Computed values

We ran PBEsol on barium lead zirconium oxide (BaPbZr2O6) (No. 107) (remark: doubtful) and found that its hole effective mass (harmonic mean over directions) is 1.088 m₀.